Simulation summary

LAK on r2SCAN geometries predicts that an O atom (neighbours Zn at 1.87 Å (which has 4 O), In at 2.03 Å (4 O), In at 2.05 Å (5 O); 2.51 Å from the defect) at an O vacancy holding one H (charge +1; as H on metal; the missing O was bonded to 3 In; nearest metals In at 2.2 Å, In at 2.2 Å, In at 3.0 Å, Zn at 3.2 Å and In at 3.7 Å) in amorphous InGaZnO4 of low density (4.75 g/cm³) (remark: such values missed their lab check; a learned potential made the glass) has a ¹⁷O C_Q of 5.09 MHz and an asymmetry ηQ of the quadrupole coupling tensor of 0.45.